compound	case	theory	closest carbon–selenium distance, charge state +1 [Å]	carbon displacement from the lattice site in the +1 charge state [Å]	closest carbon–selenium distance, charge state 0 [Å]	carbon displacement from the lattice site in the 0 charge state [Å]	closest carbon–selenium distance, charge state -1 [Å]	carbon displacement from the lattice site in the -1 charge state [Å]
2H-MoSe2	Mo-site C	HSE06	1.97	0.90	1.91	1.27	1.97	0.84